cluster of 4 rhodium atoms on hydroxylated monoclinic HfO2(-111) with terminal and bridging OH densities of 2.3 and 2.3 per nm², most stable structure located, not reacted with the substrate; HSE06+D3(BJ)//r2SCAN+rVV10 (remark: the same calculation in r2SCAN+rVV10 missed its lab check; may include a change of the surface itself; rests on an intact structure that is metastable against reacting with the surface; the flat form isn't level); −E_form per atom of the adsorbed cluster, relative to isolated adatoms (positive = stable) 0.42 eV
Ag_6 cluster supported on bare rutile TiO2(110), most stable structure located, not reacted with the substrate; HSE06+D3(BJ)//r2SCAN+rVV10 (remark: the same calculation in r2SCAN+rVV10 missed its lab check; the program warned about an electronic state; depends on the slab's thickness); −E_form per atom of the adsorbed cluster, relative to isolated adatoms (positive = stable) 1.18 eV; binding energy per atom relative to free atoms (positive = bound) 1.88 eV; ΔE of fission into supported clusters of size 4 and 2 0.98 eV
2-atom Sb cluster on TiN(111) terminated by a complete NH layer at the positions of the next N layer, most stable structure located, not reacted with the substrate; PBEsol (remark: the same calculation in r2SCAN+rVV10 missed its lab check; the intact adatom is only metastable; an idealized termination); −E_form per atom of the adsorbed cluster, relative to isolated adatoms (positive = stable) 0.78 eV; binding energy of one atom to the rest of the adsorbed cluster, relative to an isolated adatom (positive if bound) 1.57 eV
2-atom Zn cluster on α-SiO2(101) (cristobalite) with a surface F density of 4.9 nm⁻², most stable structure located, not reacted with the substrate; r2SCAN+rVV10 (remark: this method missed its lab check); −E_form per atom of the adsorbed cluster, relative to isolated adatoms (positive = stable) 0.04 eV; binding energy of one atom to the rest of the adsorbed cluster, relative to an isolated adatom (positive if bound) 0.07 eV; formation energy per atom with respect to bulk metal 1.51 eV; binding energy per atom relative to free atoms (positive = bound) 0.18 eV